First-principles data

When BaCmCl5 [C2/c] is calculated with r2SCAN+rVV10, the Cl 3p-band center vs. VBM (occupied states) is -1.87 eV.
When CsHoZnSe3 [Cmcm] is calculated with r2SCAN+rVV10, the Se 4p-band center vs. VBM (occupied states) is -1.82 eV.
When CsTlGeSe2S [P-1] is calculated with r2SCAN+rVV10, the Ge 4s-band center vs. VBM (occupied states) is -9.51 eV, the per-atom electron population of the occupied Ge(4p) states is 2.2, the per-atom electron population of the occupied Se(4p) states is 4.6, the Se 4p-band center vs. VBM (occupied states) is -1.48 eV, the per-atom electron population of the occupied S(3p) states is 4.6 and the S 3p-band center vs. VBM (occupied states) is -2.67 eV.
When TlCoVCl6 [C2] is calculated with r2SCAN+U+rVV10, the V 3d-band center vs. VBM (occupied states) is -1.80 eV, the per-atom electron population of the occupied Cl(3p) states is 5.5 and the Cl 3p-band center vs. VBM (occupied states) is -2.50 eV.